Calculated properties

compound	case	theory	remark	Morse estimate of the anharmonic vibrational wave number [1/cm]
(101)-oriented alpha-cristobalite SiO$_{2}$ with 4.9 Q3 Si-OH surface sites per nm²	band of the O-H stretch of hydrogen-bonded OH bonded to Si (one mode per cell) at the reacting site before the step Y-O-H* + HfCl4 → Y-O-HfCl3* + HCl (earlier: YCp3 binds at O-H and loses Cp as CpH, then H2O replaces the grafted group's Cp with OH, releasing CpH (twice)), 1.6 nm² cell	r2SCAN+rVV10	such values missed their lab check in r2SCAN+rVV10; one OH had gained or lost an atom beforehand, which the equation doesn't show; noisy force constants; rough for a hydrogen-bonded group	3466